## ZrO2 (space group P42/nmc), C on Zr's site
r2SCAN with HSE06 band edges results
highest stable charge: 4 e
lowest stable charge: -4 e

## hydroxylated monoclinic HfO2(001), with 7.6 bridging OH per nm², after replacing 7.6 OH per nm² by Br, 1.05 nm² cell
r2SCAN+rVV10 results
number of broken back bonds in the cell: 0.0